Relaxed structures from a DFT study of these cases:
- tricarbonyl(trimethylenemethane)ruthenium adsorbed on a full inhibitor layer of ethanol (bound by EtOH + OH* → C2H5O* + H2O; 4.5 per nm²) on hydroxylated monoclinic ZrO2(-111), with 4.5 bridging OH per nm²
- the reaction [C2H5O]* + Ru(tmm)(CO)3 → [C2H5O]Ru(tmm)(CO)2* + CO (Ru(tmm)(CO)3 = tricarbonyl(trimethylenemethane)ruthenium) at a full inhibitor layer of ethanol (bound by EtOH + OH* → C2H5O* + H2O; 4.5 per nm²) on hydroxylated monoclinic ZrO2(-111), with 4.5 bridging OH per nm²
- the reaction Ru(tmm)(CO)3 → Ru(tmm)(CO)2* + CO (Ru(tmm)(CO)3 = tricarbonyl(trimethylenemethane)ruthenium) at a full inhibitor layer of ethanol (bound by EtOH + OH* → C2H5O* + H2O; 4.5 per nm²) on hydroxylated monoclinic ZrO2(-111), with 4.5 bridging OH per nm²
- tricarbonyl(trimethylenemethane)ruthenium adsorbed on a full inhibitor layer of ethanol (bound by EtOH + OH* → C2H5O* + H2O; 4.5 per nm²), less one molecule per cell, on hydroxylated monoclinic ZrO2(-111), with 4.5 bridging OH per nm²
- the reaction O-H* + Ru(tmm)(CO)3 → O-Ru(CO)3(tmm·H)* (Ru(tmm)(CO)3 = tricarbonyl(trimethylenemethane)ruthenium) at a full inhibitor layer of ethanol (bound by EtOH + OH* → C2H5O* + H2O; 4.5 per nm²), less one molecule per cell, on hydroxylated monoclinic ZrO2(-111), with 4.5 bridging OH per nm²
- the reaction [C2H5O]* + Ru(tmm)(CO)3 → [C2H5O]Ru(tmm)(CO)2* + CO (Ru(tmm)(CO)3 = tricarbonyl(trimethylenemethane)ruthenium) at a full inhibitor layer of ethanol (bound by EtOH + OH* → C2H5O* + H2O; 4.5 per nm²), less one molecule per cell, on hydroxylated monoclinic ZrO2(-111), with 4.5 bridging OH per nm²
- the reaction Ru(tmm)(CO)3 → Ru(tmm)(CO)2* + CO (Ru(tmm)(CO)3 = tricarbonyl(trimethylenemethane)ruthenium) at a full inhibitor layer of ethanol (bound by EtOH + OH* → C2H5O* + H2O; 4.5 per nm²), less one molecule per cell, on hydroxylated monoclinic ZrO2(-111), with 4.5 bridging OH per nm²

They can include metastable forms and reference structures, such as a clean host or a free molecule. Learned potentials proposed many of the starting structures, and made any amorphous part.

A slab (C17H38O81RuZr36), relaxed in r2SCAN+rVV10 with the first 45 atoms held:
173
Lattice="11.9703 0 0 -4.9808 11.1149 0 0 0 30" pbc="T T F"
H 0.136 2.003 6.001
H 6.455 5.707 6.001
H 0.808 9.414 6
H 7.439 2.711 6.131
H 1.79 6.416 6.131
H -3.862 10.115 6.135
O -0.314 2.757 6.399
O 6.005 6.461 6.4
O 0.357 10.167 6.4
O 7.946 3.331 6.665
O 2.297 7.037 6.664
O -3.355 10.739 6.665
O 10.665 0.424 7.316
O 5.014 4.129 7.315
O -0.636 7.834 7.316
O 4.149 0.677 7.63
O 8.146 0.699 7.563
Zr 9.684 2.355 7.648
O -1.501 4.382 7.631
O 2.496 4.404 7.561
Zr 4.033 6.059 7.648
O -3.155 8.109 7.562
O 4.819 8.087 7.63
Zr -1.617 9.764 7.648
Zr 3.741 2.632 8.046
Zr -1.91 6.337 8.046
Zr 4.411 10.042 8.046
Zr 6.226 0.108 8.101
Zr 0.575 3.813 8.1
Zr 6.894 7.518 8.101
O 1.751 2.014 8.175
O 8.07 5.719 8.178
O 2.42 9.424 8.178
Zr 0.501 0.4 8.405
Zr 6.821 4.106 8.405
Zr 1.17 7.811 8.405
O 5.89 2.14 8.743
O 0.24 5.845 8.743
O 6.559 9.55 8.743
O -0.659 2.231 9.026
O 5.661 5.936 9.027
O 0.01 9.641 9.027
O 8.57 3.07 9.241
O 2.919 6.775 9.241
O -2.731 10.48 9.241
O 3.799 3.022 9.983
O -1.86 6.713 9.98
O 4.463 10.43 9.998
O 6.687 0.183 10.321
O 1.023 3.888 10.297
O 7.345 7.597 10.316
O 0.243 0.318 10.541
O 6.567 4.016 10.538
O 0.916 7.734 10.544
Zr -0.092 5.731 10.84
Zr 5.568 2.03 10.854
Zr 6.207 9.451 10.867
O 4.252 0.473 11.035
O 4.914 7.876 11.042
Zr -0.266 2.33 11.144
O -1.403 4.159 11.063
Zr 6.05 6.03 11.13
Zr 0.397 9.747 11.17
Zr -2.679 10.969 11.245
Zr 8.619 3.521 11.284
Zr 2.96 7.257 11.275
O 9.756 1.72 11.434
O 4.1 5.451 11.42
O -1.563 9.142 11.406
Zr 8.428 0.159 11.617
Zr 2.777 3.882 11.572
Zr -2.877 7.573 11.57
O 1.799 1.887 11.865
O 8.113 5.543 11.888
O 2.462 9.285 11.914
O 7.3 1.981 12.104
O 1.647 5.691 12.056
O -4 9.411 12.09
O 4.571 2.975 12.427
O -1.123 6.613 12.413
O 5.205 10.309 12.486
O -0.197 2.797 13.181
O 6.127 6.52 13.156
O 0.44 10.207 13.191
O -2.321 11.072 13.382
O 8.945 3.6 13.505
O 3.319 7.34 13.458
O 8.136 0.067 13.746
O 2.485 3.772 13.691
O -3.211 7.454 13.668
Zr 1.554 1.765 14.017
Zr 7.874 5.457 14.027
Zr 2.185 9.176 14.057
O 0.226 0.211 14.229
O 0.912 7.586 14.218
Zr -3.556 9.5 14.295
Zr 4.573 3.307 14.376
O 6.594 3.877 14.44
Zr 2.096 5.784 14.383
Zr -1.08 6.979 14.353
Zr 7.686 2.032 14.472
Zr 5.24 10.72 14.463
O 5.716 1.459 14.554
O 0.114 5.173 14.648
Zr -1.219 3.584 14.709
Zr 5.09 7.283 14.67
O 6.48 8.931 14.732
Zr -0.689 10.963 14.733
O -1.493 8.932 14.797
O 4.184 5.34 14.932
O 9.751 1.653 15.026
O 3.325 1.777 15.121
O -2.349 5.444 15.104
O 3.986 9.111 15.143
O 0.539 2.611 15.727
O 6.808 6.394 15.693
O 1.062 10.045 15.693
O -2.772 10.54 16.003
O 2.094 6.273 16.336
H 1.668 0.125 16.388
H 2.255 3.496 16.488
H 5.408 2.122 16.65
H 8.084 7.775 16.573
O 7.475 2.079 16.673
C 1.257 3.191 16.82
H 6.138 4.512 16.794
H 0.658 7.671 16.79
C 7.406 6.95 16.852
O 5.711 10.8 16.937
H 0.181 5.994 17.046
H 0.749 4.098 17.14
C 1.029 6.694 17.136
C 1.364 10.086 17.083
O -1.52 3.961 17.183
C 6.241 2.41 17.306
H 8.022 6.185 17.336
H 5.76 8.269 17.319
H 1.963 9.209 17.348
H 1.98 10.966 17.284
C 9.962 0.435 17.455
H -0.585 9.304 17.609
C 9.885 3.093 17.718
C 6.119 3.875 17.677
H -0.47 11.062 17.707
H 2.055 1.404 17.753
C 6.338 7.468 17.793
C 0.078 10.127 17.885
C 1.387 2.236 17.988
H 5.661 6.661 18.083
H 6.125 1.786 18.2
H 5.173 4.045 18.201
H 0.413 1.838 18.282
H 6.935 4.176 18.336
Ru 8.965 1.662 18.408
C 1.441 6.778 18.595
H 2.286 7.46 18.717
H 6.784 7.891 18.696
H 1.815 2.762 18.846
H 1.752 5.794 18.954
H 0.273 10.065 18.957
H 0.614 7.13 19.216
H 6.804 0.266 19.735
C 7.883 0.237 19.819
H 3.351 10.368 19.885
H 6.883 2.703 20.137
C 7.96 2.626 20.22
C 9.977 1.325 20.293
H 10.49 0.373 20.355
C 8.544 1.344 20.422
H 10.539 2.181 20.646
H 8.478 3.501 20.594
C 9.156 2.245 23.585
O 8.574 1.323 23.865

A slab (C16H38O80RuZr36), relaxed in r2SCAN+rVV10 with the first 45 atoms held:
171
Lattice="11.9703 0 0 -4.9808 11.1149 0 0 0 30" pbc="T T F"
H 0.136 2.003 6.001
H 6.455 5.707 6.001
H 0.808 9.414 6
H 7.439 2.711 6.131
H 1.79 6.416 6.131
H -3.862 10.115 6.135
O -0.314 2.757 6.399
O 6.005 6.461 6.4
O 0.357 10.167 6.4
O 7.946 3.331 6.665
O 2.297 7.037 6.664
O -3.355 10.739 6.665
O 10.665 0.424 7.316
O 5.014 4.129 7.315
O -0.636 7.834 7.316
O 4.149 0.677 7.63
O 8.146 0.699 7.563
Zr 9.684 2.355 7.648
O -1.501 4.382 7.631
O 2.496 4.404 7.561
Zr 4.033 6.059 7.648
O -3.155 8.109 7.562
O 4.819 8.087 7.63
Zr -1.617 9.764 7.648
Zr 3.741 2.632 8.046
Zr -1.91 6.337 8.046
Zr 4.411 10.042 8.046
Zr 6.226 0.108 8.101
Zr 0.575 3.813 8.1
Zr 6.894 7.518 8.101
O 1.751 2.014 8.175
O 8.07 5.719 8.178
O 2.42 9.424 8.178
Zr 0.501 0.4 8.405
Zr 6.821 4.106 8.405
Zr 1.17 7.811 8.405
O 5.89 2.14 8.743
O 0.24 5.845 8.743
O 6.559 9.55 8.743
O -0.659 2.231 9.026
O 5.661 5.936 9.027
O 0.01 9.641 9.027
O 8.57 3.07 9.241
O 2.919 6.775 9.241
O -2.731 10.48 9.241
O 3.799 3.022 9.983
O -1.859 6.714 9.98
O 4.463 10.431 9.997
O 6.687 0.183 10.32
O 1.023 3.888 10.297
O 7.345 7.597 10.316
O 0.243 0.319 10.541
O 6.567 4.017 10.538
O 0.916 7.734 10.544
Zr -0.092 5.731 10.841
Zr 5.567 2.03 10.854
Zr 6.207 9.451 10.866
O 4.252 0.474 11.034
O 4.914 7.876 11.04
Zr -0.266 2.33 11.145
O -1.404 4.159 11.06
Zr 6.05 6.03 11.13
Zr 0.397 9.747 11.169
Zr -2.679 10.97 11.245
Zr 8.619 3.522 11.283
Zr 2.959 7.257 11.275
O 9.757 1.72 11.435
O 4.1 5.451 11.419
O -1.562 9.143 11.406
Zr 8.429 0.159 11.616
Zr 2.777 3.882 11.572
Zr -2.877 7.573 11.57
O 1.8 1.887 11.866
O 8.114 5.544 11.889
O 2.462 9.285 11.913
O 7.3 1.981 12.103
O 1.647 5.69 12.056
O -4.001 9.412 12.089
O 4.571 2.975 12.427
O -1.122 6.613 12.414
O 5.202 10.308 12.484
O -0.196 2.804 13.18
O 6.129 6.523 13.156
O 0.441 10.21 13.19
O -2.32 11.07 13.384
O 8.946 3.601 13.505
O 3.319 7.34 13.457
O 8.138 0.067 13.747
O 2.485 3.771 13.692
O -3.208 7.457 13.668
Zr 1.556 1.764 14.017
Zr 7.875 5.459 14.027
Zr 2.188 9.176 14.055
O 0.22 0.215 14.214
O 0.912 7.587 14.216
Zr -3.559 9.501 14.296
Zr 4.574 3.306 14.376
O 6.595 3.878 14.441
Zr 2.097 5.784 14.383
Zr -1.079 6.984 14.355
Zr 7.689 2.034 14.473
Zr 5.239 10.721 14.461
O 5.717 1.459 14.554
Zr -1.218 3.586 14.709
O 0.115 5.177 14.654
Zr 5.089 7.282 14.671
O 6.479 8.934 14.731
Zr -0.684 10.963 14.731
O -1.492 8.935 14.81
O 4.186 5.34 14.931
O 9.751 1.655 15.024
O 3.326 1.774 15.12
O -2.349 5.447 15.104
O 3.985 9.108 15.142
O 0.541 2.61 15.727
O 6.809 6.397 15.693
O 1.069 10.047 15.689
O -2.805 10.539 16.006
O 2.102 6.277 16.336
H 1.621 0.114 16.386
H 2.253 3.504 16.489
H 5.41 2.138 16.648
H 8.078 7.782 16.577
O 7.476 2.086 16.672
C 1.259 3.186 16.822
H 6.148 4.524 16.8
H 0.665 7.673 16.794
C 7.404 6.954 16.853
O 5.707 10.798 16.933
H 0.197 5.995 17.064
C 1.043 6.699 17.143
C 1.358 10.1 17.081
O -1.52 3.957 17.179
H 0.743 4.087 17.151
C 6.244 2.422 17.305
H 8.022 6.19 17.337
H 5.75 8.263 17.32
H 1.972 10.982 17.281
H 1.953 9.226 17.361
C 9.957 0.432 17.452
H -0.592 9.315 17.6
H 2.074 1.397 17.735
C 9.889 3.09 17.718
C 6.127 3.885 17.681
H -0.492 11.075 17.658
C 6.332 7.465 17.794
C 0.061 10.149 17.866
C 1.402 2.222 17.981
H 5.659 6.654 18.082
H 6.123 1.794 18.197
H 5.181 4.056 18.205
H 0.432 1.816 18.276
H 6.943 4.182 18.342
Ru 8.967 1.661 18.409
C 1.47 6.794 18.596
H 2.317 7.476 18.703
H 6.773 7.89 18.698
H 1.83 2.744 18.842
H 0.24 10.117 18.942
H 1.782 5.813 18.961
H 0.65 7.154 19.223
H 6.8 0.282 19.739
C 7.879 0.243 19.818
H 3.338 10.371 19.884
H 6.896 2.711 20.14
C 7.973 2.63 20.223
H 10.488 0.36 20.349
C 9.981 1.316 20.29
C 8.549 1.345 20.424
H 10.552 2.167 20.64
H 8.494 3.503 20.595
